crystal & space group & method & result \\
\hline
CoFePt$_6$ & P4/mmm, tetragonal & r2SCAN & Fermi-level density of states g(E$_F$) in the presence of SOC 0.84 per eV per atom; E$_{coh}$ (SOC) 5.21 eV/atom \\
AuC$_4$Sc$_6$ & Cmcm, orthorhombic & r2SCAN & Fermi-level density of states g(E$_F$) in the presence of SOC 0.34 per eV per atom \\
GaPd$_3$Sn$_4$Y$_2$ & P$\bar{4}$m2, tetragonal & r2SCAN & Fermi-level density of states g(E$_F$) in the presence of SOC 0.23 per eV per atom \\
MgPa4O10 & I4/m & r2SCAN & Fermi-level density of states g(E$_F$) in the presence of SOC 0.61 per eV per atom \\